DFT results

formula  space group  system  theory  electron affinity [eV]
Rb2AgVS4 (010) surface  Fddd, no. 70  terminated by 2 S, with Rb2AgV beneath, from the bulk band edges  HSE06 hybrid DFT  3.34
GdLuO3 (110) surface  Pnma, no. 62  terminated by Gd (out of GdO), with O, O (out of GdO), O, 2 Lu, O, GdO, O, O, GdO and O beneath, from the bulk band edges  HSE06 hybrid DFT  -1.03
Ag2Cr2O7  P-1  (100) surface, ending in O over O and O, from the bulk band edges  r2SCAN meta-GGA  5.62
CaAlSiO4F  C2/c  (100) surface, ending in O over O and CaAlSiF, from the bulk band edges  r2SCAN meta-GGA  1.19
alpha-zirconium disulfate (100) surface  -  terminated by O (out of 3 O), with O, O, half a plane of S, 2 O (out of 3 O) and S beneath, from the bulk band edges  HSE06 hybrid DFT  5.29
ordered Mg0.2Cd0.8Te (001) surface  I-4m2, no. 119  terminated by half a plane of Cd, with Te and Mg beneath, from the bulk band edges  HSE06 hybrid DFT  3.88
Cu2O(SO4)  C2/m  (001) surface, ending in O over S, from the bulk band edges  r2SCAN meta-GGA  7.20
Gd4Al4O11  Pm  (100) surface, ending in 2 O over O, Gd2Al2, O, 2 O, 2 O and O, from the bulk band edges  HSE06 hybrid DFT  1.18
RbNTeO3F4  P-1  (100) surface, ending in O over O, half a plane of N2F4 and Rb, from the bulk band edges  HSE06 hybrid DFT  3.60
Ta3O6N (010) surface  Cm, no. 8  Ta3O6N-terminated, with Ta3O6N beneath, from the bulk band edges  HSE06 hybrid DFT  4.24
ordered Sr1.5Ca0.5Ge (010) surface  Ibam, no. 72  Sr-terminated, with Ge beneath, from the bulk band edges  HSE06 hybrid DFT  1.69
Ba2ZnSe3 (001) surface  Pnma, no. 62  Zn-terminated, with Se beneath, from the bulk band edges  HSE06 hybrid DFT  3.13